Computed values

* reaction Mo((CH3)3CN)2(N(CH3)2)2* → Mo((CH3)3CN)2(N(CH3)2)* + N(CH3)2* on Mo(110) precovered with 1.1 (CH3)3CN per nm², 1.75 nm² of surface per periodic cell: rev-vdW-DF2 (remark: this method missed its lab check on clean surfaces' barriers; an adsorbed state may be short-lived; the barrier may be far too high, as the top wasn't joined to the reactant; no saddle, as the path falls straight to the products) proposed-path barrier height above the adsorbed initial state 0.40 eV
* initially clean α-Al2O3(0001) after 1:2 replacement of oxygen by fluorine (0.7 O nm⁻² replaced), simulation cell with a 1.37 nm² cross-section parallel to the surface: r2SCAN+rVV10 number of broken back bonds per cell 0.0